CH3CH2OH adsorbed on Ru(0001) precovered with 9.8 CO per nm², 1.02 nm² cell | rev-vdW-DF2 | sum of net atomic Bader charges over the adsorbate 0.14 e | ΔΦ_ads -0.73 eV | highest-frequency harmonic mode of the adsorbate 3431 cm^-1